DFT results

According to DFT (r2SCAN), γ-Ca2SiO4 [Pnma] has a lattice thermal conductivity in its best direction at 300 K by the Boltzmann equation in r2SCAN of 8.92 W/(m K).